Simulation summary

We ran r²SCAN+U on potassium tetrachloromanganate(II) (K2MnCl4) in No. 121 and found that its volume is 41.1 Å³/atom.
When the titanium iron boride TiFe2B2 in No. 25 is calculated with r2SCAN (remark: the magnetic order is undecided), the magnetic moment is 1.04 μB/atom.
When LiIrGa3 intermetallic in No. 166 is calculated with PBE, the volume is 19.7 Å³/atom.
When the chromium vanadium oxide CrV2O5 in No. 9 is calculated with r²SCAN+U, the largest atomic moment is 2.43 μB, the magnetisation is 0.86 T and the lead of parallel spins over the best other order is 4.6 meV per magnetic atom.
We ran HSE06 on SiH3Br in P21/c and found that its calculated least direct gap is 6.03 eV.
When RbBiP2S6 in No. 4 is calculated with r²SCAN+rVV10, the density is 3.66 g/cm³ and the cohesive energy is 3.53 eV/atom.
We ran r²SCAN+rVV10 on lithium perchlorate (LiClO4) in No. 121 and found that its calculated band gap is 6.92 eV.
We ran r2SCAN on the cesium technetium phosphide CsTcP in No. 129 and found that its density is 5.38 g/cm³, its energy above competing phases is 30 meV/atom, its cohesive energy is 3.90 eV/atom and its states at Fermi level is 0.69 per eV per atom.